We ran r²SCAN+rVV10 on PaHSeI (space group R3m, #160) and found that its volume-normalised absorption cross-section of a small spherical particle in water over 400–700 nm is 1.9 μm²/μm³ and its volume-normalised absorption cross-section of a small spherical particle in water over 700–1350 nm is 1.7 μm²/μm³.
We ran r2SCAN on YZr$_2$Sn (space group Cmcm, #63) and found that its volume-normalised absorption cross-section of a small spherical particle in water over 400–700 nm is 16 μm²/μm³ and its volume-normalised absorption cross-section of a small spherical particle in water over 700–1350 nm is 5.1 μm²/μm³.
We ran r2SCAN on AgZn$_5$ (space group Amm2, #38) and found that its volume-normalised absorption cross-section of a small spherical particle in water over 400–700 nm is 6.6 μm²/μm³ and its volume-normalised absorption cross-section of a small spherical particle in water over 700–1350 nm is 3.5 μm²/μm³.
When Ag$_2$Au$_5$Al$_2$ (space group C2/m, #12) is calculated with r2SCAN, the volume-normalised absorption cross-section of a small spherical particle in water over 400–700 nm is 20 μm²/μm³ and the volume-normalised absorption cross-section of a small spherical particle in water over 700–1350 nm is 2.6 μm²/μm³.
When Mg3AuGa3Ge2 (space group P-62m) is calculated with r2SCAN, the volume-normalised absorption cross-section of a small spherical particle in water over 400–700 nm is 7.9 μm²/μm³ and the volume-normalised absorption cross-section of a small spherical particle in water over 700–1350 nm is 3.2 μm²/μm³.
When DyAgSb$_2$ (space group P4/nmm, #129) is calculated with r2SCAN, the volume-normalised absorption cross-section of a small spherical particle in water over 400–700 nm is 14 μm²/μm³ and the volume-normalised absorption cross-section of a small spherical particle in water over 700–1350 nm is 6.3 μm²/μm³.
We ran r2SCAN on Li$_4$RhPdCd$_2$ (space group P-4m2, #115) and found that its volume-normalised absorption cross-section of a small spherical particle in water over 400–700 nm is 24 μm²/μm³ and its volume-normalised absorption cross-section of a small spherical particle in water over 700–1350 nm is 4.5 μm²/μm³.
We ran r2SCAN on WTcIr$_2$ (space group Cmcm, #63) and found that its volume-normalised absorption cross-section of a small spherical particle in water over 400–700 nm is 5.9 μm²/μm³ and its volume-normalised absorption cross-section of a small spherical particle in water over 700–1350 nm is 4.2 μm²/μm³.